DFT results

According to HSE06+D3(BJ), AgAl2C2Cl8CuO2 (space group P1) (+0.75% uniaxial strain parallel to [010]) has a calculated band gap of 5.44 eV.

In the lab, unstrained AlSb (F-43m) shows a band gap of 1.58 eV (indirect). At the HSE level, AlSb (space group P63/mmc) (+1% (0001) biaxial strain) shows a calculated band gap of 0.00 eV.

At the rVV10 level, MoNbS6V (space group Cm) (+2% (001) biaxial strain) shows a calculated band gap of 0.00 eV.

According to DFT-LDA, As4BaGe4Sr (space group P2/m) (fixed BaSrGe4P4 cell) has a calculated band gap of 0.00 eV.

At the rVV10 level, ZrTiVS6 (space group Cm) shows a calculated band gap of 0.00 eV.

At the SOGGA level, C3Nb2Ti (space group Immm) shows a calculated band gap of 0.00 eV.

At the HSE level, AlAuMgPt (space group F-43m) (fixed MgRhPtAl cell) shows a calculated band gap of 0.00 eV.

At the r²SCAN level, HfZrCo2Zn (space group Imm2) (+1.5% uniaxial strain along [010]) shows a calculated band gap of 0.00 eV.